Simulation summary

## bilayer of H-WSTe (S-W-Te from the bottom) on MoSe2 midway between AbA BaB and AbA CbC stacking, sites labeled bottom to top, uppercase for anions and lowercase for cations, strained to the same lattice parameter
HSE06-D3(BJ) on r2SCAN+rVV10 geometries results
remark: not checked against measurements
dipole potential step (upper vacuum relative to lower vacuum): 1488.8 mV

## 4-layer-thick MoS2 sheet with the atomic-plane sequence AbA BaB AcA CaC, stacking sequence read from the bottom up, capital letters denote anions
HSE06-D3(BJ) on r2SCAN+rVV10 geometries results
remark: not checked against measurements
dipole potential step (upper vacuum relative to lower vacuum): -51.8 mV
P_2D (out of plane, positive upward): -0.459 pC/m

## a parallel bilayer of PtSe2 on GaSe in AbbA CaB stacking, sites lettered from the bottom, anions in capitals, strained to a common lattice
rev-vdW-DF2 results
remark: not checked against measurements
dipole potential step (upper vacuum relative to lower vacuum): -120.4 mV
rigid-layer shear mode frequency: 14.6 1/cm
wavenumber of the rigid-layer breathing mode: 25.4 1/cm

## R-stacked bilayer of trigonal prismatic MoSe2 with the top-layer anions directly above the bottom-layer metal atoms, compressed along the stacking direction at 8 GPa, stacking written bottom first, anions in caps
optB86b-vdW results
remark: not checked against measurements
dipole potential step (upper vacuum relative to lower vacuum): -123.7 mV
rigid-layer shear mode frequency: 34.1 1/cm
wavenumber of the rigid-layer breathing mode: 59.4 1/cm
valence-band splitting Δ_v(K) between the two highest bands: 147 meV
average electrostatic potential at the top-layer atoms relative to the bottom-layer atoms: -117.3 mV

## stack of two WSSe monolayers with opposing dipoles (S-W-Se/Se-W-S) in the AbA BcB arrangement, stacking sequence read from the bottom up, capital letters denote anions
rev-vdW-DF2 results
remark: not checked against measurements
dipole potential step (upper vacuum relative to lower vacuum): -39.1 mV
rigid-layer shear mode frequency: 15.2 1/cm
wavenumber of the rigid-layer breathing mode: 26.6 1/cm
valence-band splitting Δ_v(K) between the two highest bands: 50 meV
average electrostatic potential at the top-layer atoms relative to the bottom-layer atoms: -37.2 mV

## anti-aligned PtS2-on-H-MoTe2 bilayer in the AbA AcB registry, sites labeled bottom to top, uppercase for anions and lowercase for cations, strained to the same lattice parameter
rev-vdW-DF2 results
remark: not checked against measurements
dipole potential step (upper vacuum relative to lower vacuum): -172.7 mV

## AbC AcB-stacked antiparallel bilayer HfS2, biaxial strain of +4%, stacking sequence read from the bottom up, capital letters denote anions
HSE06-D3(BJ) on r2SCAN+rVV10 geometries results
remark: not checked against measurements
dipole potential step (upper vacuum relative to lower vacuum): -10.0 mV

## a bilayer of WSSe (Se-W-S from the bottom) on MoSSe (Se-Mo-S from the bottom) midway between AbA BaB and AbA CbC stacking, sites lettered from the bottom, anions in capitals, strained to a common lattice
HSE06-D3(BJ) on r2SCAN+rVV10 geometries results
remark: not checked against measurements
dipole potential step (upper vacuum relative to lower vacuum): -1447.6 mV